Simulation summary

r²SCAN gives TaPt (space group P4/mmm) a lattice parameter along the a axis of 2.803 Å, a c lattice constant of 4.103 Å, a crystallographic density Dx of 19.37 g/cm3 and a mean nearest-neighbour distance of 2.803 Å.
r²SCAN+D3(BJ)-ATM predicts that Ba2Sr2AsBiO (space group Imm2) has an atomic volume of 32.4 Å3/atom.
r²SCAN predicts that MgHgZnSe3 (space group P3m1) (-1% biaxial strain in the (11-20) plane) (remark: without LO-TO splitting) has a maximum zone-center phonon frequency (no LO-TO splitting) of 299 cm^-1.
HISS gives Sn5SSe2Te2 (space group R3m) (lattice fixed to that of Pb5SSe2Te2) a theoretical energy band gap of 0.57 eV.